Computed values

a collision-limit estimate on ωB97M(2)//PBE0-D3(BJ) gives the gas-phase reaction InH2(NHMe) → InH2 + NHMe (remark: not checked against measurements) a log10 of an upper bound on the high-pressure rate constant in s⁻¹ (200 °C) of -14.7, a log10 of an upper bound on the high-pressure rate constant in s⁻¹ (300 °C) of -9.0 and a log10 of an upper bound on the high-pressure rate constant in s⁻¹ (400 °C) of -5.0.

rev-vdW-DF2 gives a two-layer H-MoTe2 slab in parallel orientation shearing from AbA-BcB to AbA-CaC stacking order (under -1% biaxial strain, stacking listed bottom to top, anions in uppercase) (remark: the same calculation in r2SCAN+rVV10 missed its lab check; sensitive to the choice of valence shells) a width of a shear domain wall (Frenkel-Kontorova model) of 3.44 nm.